Sn2InNi3 (P6/mmm) (+3% biaxial strain in the (0001) plane) was studied in SG4, where its density of electronic states g(E) within roughly 0.2 eV on either side of the Fermi level equals 0.366 states/eV per atom, its elastic strain energy equals 22.10 meV atom⁻¹ and its average in-plane stress (tensile positive) equals 6.588 GPa.
PdRbKO2 (C2/m) was studied in TPSS (remark: doubtful: it includes the strain energy of another functional's geometry), where its E_f equals -0.97 eV/atom.
K2PCl5 (I4mm) was studied in DFT (PBEsol), where its static dielectric constant equals 9.7.
Al2In3SbTe6 (C2/m) was studied in HSE06 hybrid DFT, where its density of electronic states g(E) within roughly 0.4 eV on either side of the Fermi level equals 0.176 states/eV per atom.
Within DFT (PBEsol), HfPb2GeO8 (Cmm2) (remark: doubtful: the gap is so narrow that the bands may be inverted) is found to have a conduction-band effective mass of 0.17 m_0.
Within HISS, Mg4S2SeTe (Cm) is found to have an average volume per atom of 25.9 Å3/atom.
Nb4B2SnTe (P-6m2) was studied in MACE-MPA-0 (machine-learned potential) (remark: without LO-TO splitting), where its highest phonon wavenumber at q = 0 (without LO–TO splitting) equals 475 1/cm.
ordered Ta0.5Nb0.5C (P-6) was studied in PET-MAD-S 1.6 (machine-learned potential), where its K_0 equals 261 GPa.
Within DFT (PBEsol), InPtRhMn (F-43m) (remark: without LO-TO splitting) is found to have a highest phonon wavenumber at q = 0 (without LO–TO splitting) of 202 1/cm.
Within HSE06 hybrid DFT, K2TeBr4I2 (I4/m) is found to have an E_f of -1.05 eV/atom.
Within r2SCAN meta-GGA, Si5CGe4 (R3m) (-3% uniaxial strain along [0001]) is found to have a lowest q = 0 optical phonon frequency ν_opt (minus sign if imaginary) of 63.87 1/cm.
Within r2SCAN meta-GGA, Pd6ZrSc (P4/mmm) is found to have an E_f of -0.89 eV/atom.
Al4PAs2Sb (I-42m) (+3% uniaxial strain along [100]) was studied in r2SCAN meta-GGA, where its c-axis length equals 11.35 Å, its density ρ equals 3.553 g cm⁻³, its mean nearest-neighbor separation equals 2.446 Å, its min. P–1NN distance equals 2.392 Å, its distance from phosphorus to the furthest atom in its first coordination sphere equals 2.392 Å and its mean transverse normal strain equals -0.922 %.
ordered Hf0.5Zr0.5N (R-3m) was studied in rSCAN, where its theoretical band gap E_g equals 0.00 eV.
Pb2K4S2TeSe (Pm) was studied in DFT (PBEsol), where its E_f equals -0.85 eV/atom.
Ru2Ir (I4/mmm) (on the lattice of IrPt2) was studied in DFT-LDA, where its density of electronic states g(E) within roughly 0.2 eV on either side of the Fermi level equals 1.089 states/eV per atom and its mean magnitude of the group velocity on the Fermi surface equals 5.195 10⁵ m/s.